Computed values

We ran r2SCAN meta-GGA on an O atom (bonded to 3 Ga; 2.59 Å from the defect) at interstitial H (charge -1; as a hydroxyl; nearest metals Ga at 2.3 Å, In at 2.6 Å, Ga at 2.7 Å, In at 3.0 Å and Ga at 3.5 Å) in amorphous ternary oxide containing indium and gallium in a mole ratio of 2 to 1 (remark: not checked against measurements; a learned potential made the glass; it may ionize in a larger cell; metals trap two of the electrons, and in HSE06 such forms are almost never as stable as charge +1; includes a lasting rearrangement of the glass; without the cell's charged background, about 0.2 eV higher per unit of positive charge; with the core hole its sign may differ) and found that its O 1s binding energy shift in the initial-state approximation, relative to the O mean in the pristine film is -0.14 eV and its initial-state O 1s core-level shift (CLS) from the same atom's binding energy in the pristine structure is 0.15 eV.

We ran HSE06 hybrid DFT on Cl interstitial in amorphous In-Ga-O (In:Ga = 1:5) (at a site hosting a chloride anion at q = -1, Cl coordinated to two Ga (2.38 Å, 2.56 Å), EF = EC, ½Cl₂ reference) (remark: a learned potential made the glass; not checked against measurements; one site in one model; includes a lasting rearrangement of the glass) and found that its energy of formation for charge state -1 is -0.75 eV.

When low-density amorphous InGaZnO₄ (5.24 g/cm³) with one O atom replaced by F (O site with d(O–Ga) = 1.87 Å and d(O–In) = 2.11, 2.15 Å in the defect-free cell, εF at CBM, μ = ½E(F₂) and ½E(O₂)) is calculated with HISS (remark: a learned potential made the glass; not checked against measurements; one site in one model), the energy of formation for charge state +1 is -0.10 eV.

When an O atom (bonded to 1 In, 1 Ga and 1 Zn; 3.72 Å from the defect) at interstitial H (charge -1; as a hydroxyl; nearest metals Zn at 2.6 Å, In at 2.7 Å, In at 2.8 Å, In at 3.0 Å and Ga at 3.2 Å) in non-crystalline In–Ga–Zn oxide with [In]:[Ga]:[Zn] = 2:2:1 is calculated with LAK on r²SCAN geometries (remark: such values missed their lab check; a learned potential made the glass; metals trap two of the electrons, and in HSE06 such forms are almost never as stable as charge +1; includes a lasting rearrangement of the glass; the sign means little, as η is near 1), the C_Q (e²qQ/h) of ¹⁷O is 4.88 MHz.

We ran HSE06 hybrid DFT on molecular O₂ at an interstitial site in a-Ga-Zn-O (Ga:Zn atomic ratio 1:2) (cavity-adjacent site, triplet η¹-O₂ when q = 0, terminal O not metal-coordinated, bound O at r(Zn–O) = 2.48 Å, EC − EF = 0, relative to O₂(g)) (remark: a learned potential made the glass; not checked against measurements, and a related check on crystals missed; without dispersion; one site in one model; includes a lasting rearrangement of the glass) and found that its energy of formation for charge state 0 is 0.33 eV and its energy of formation for charge state -2 is -1.08 eV.

We ran harmonic transition-state theory on rev-vdW-DF2 on dissociation of adsorbed CH₃CCC(CH₃)O into CH₃CCCCH₃* and O* on Al-terminated RuAl(100) (remark: this method missed its lab check on barriers) and found that its lg(k_fwd/s⁻¹) at 200 °C is 2.6, its lg(k_fwd/s⁻¹) at 300 °C is 4.3, its lg(k_fwd/s⁻¹) at 400 °C is 5.4, its log10 of the reverse rate constant in s⁻¹ at 300 °C, per site at unit coverages is 1.4 and its log10 of the probability of reaction per surface impingement from the gas at 300 °C is 0.0.

When the electron-induced dipolar dissociation of gaseous HfHCl₃ into H⁻ and HfCl₃⁺ is calculated with ωB97M-V//ωB97X-D3(BJ) (remark: not checked against measurements), the reaction threshold energy from thermochemistry at 0 K is 10.30 eV.

We ran PBEsol on r²SCAN geometries on the Vac(Mo)⁰ defect in MoSi₂ [I4/mmm, tetragonal] (chemical-potential range limited by precipitation of the pure elements or by vacancies forming spontaneously, without other compounds as competing phases) (remark: not checked against measurements; may not be converged with the cell's size) and found that its Mo-rich formation energy is 3.84 eV and its Si-rich formation energy is 2.04 eV.

When a surface N atom (bonded to 2 H and Si, and to Ti of the adsorbate; donating 2 H bonds to N; 0.8 Å below the adsorbate-free surface's top heavy atom) beside intact adsorbed Ti(NMe2)4 on amorphous Si₃N₄ (NH₂: 4.3 nm⁻², NH: 4.3 nm⁻²) (surface concentration Γ = 0.86 nm⁻²) is calculated with r²SCAN on r²SCAN+rVV10 geometries (remark: one small patch, and a learned potential made the glass; the surface is metastable, as it has a lower form; partly dissociated, with a bond stretched by over 18%; a bond of the surface opens), the ground-state Bader charge of N is -1.74 e and the q_Bader(N) with the core hole (hole charge included) is -1.49 e.

We ran r²SCAN+rVV10 on ZrCl4 adsorbed on fluorinated α-Al2O3(0001), with 15.3 bridging F per nm² (coverage 0.73 per nm², intact) and found that its shortest nonbonded distance from Zr of the adsorbed species to F of the substrate surface is 3.93 angstrom and its largest Zr-Cl bond length change, adsorbed minus free molecule is 0.001 angstrom.

We ran ωB97M-V/C-PCM//B3LYP-D4 on the Si-C bond-breaking step in wet etching of low-k SiCOH (modeled by the Si(OH)₂F-CH₃ cluster) by aqueous HF₂⁻ (direct reaction in 1 M etchant without forming an adduct, 3 extra explicit solvent waters) (remark: this method missed its lab check) and found that its Gibbs free energy barrier at 25 °C (largest rise from the reactants or any preceding minimum) is 149.3 kJ/mol and its common logarithm of the transition-state theory (TST) rate per bond per second in 1 molar etchant at 25 °C is -13.4.

When an isolated neutral Os–Bi atom pair (lowest state found, head-on (180° c.m. scattering), c.m. energies) is calculated with scalar-relativistic r²SCAN (remark: not checked against measurements), the distance of closest approach at 300 eV is 1.051 angstrom, the distance of closest approach at 1000 eV is 0.797 angstrom and the distance of closest approach at 3000 eV is 0.599 angstrom.